According to DFT (PBE), C₆Mn₁₂Sm (R3̄m) has a volume of 9.9 Å³/atom.
At the GFN1-xTB (tight binding) level, Mo3WS8 (Pmm2) (+1.6% biaxial strain in the (010) plane, other dimensions held) (remark: doubtful: it relaxed to a cell whose proportions differ from the given one's by over 8%) shows an electron effective mass of 0.79 m_e.
According to DFT (PBEsol), CoCu₈Ni₃ (Pm3̄m) has a magnetic moment of 0.10 μB/atom.
According to rev-vdW-DF2, WPI (P-6m2) has a density of states at the Fermi level of 0.570 states/eV per atom.